Computed values

Within r2SCAN+rVV10 with HSE06 band edges, a film of XeF$_4$(10-2) [P2$_1$/c] on BaTiO$_3$(110) [P4mm] is found to have a VBO (XeF$_4$ relative to BaTiO$_3$) of -0.792 eV and a CBO (XeF$_4$ relative to BaTiO$_3$) of 0.571 eV.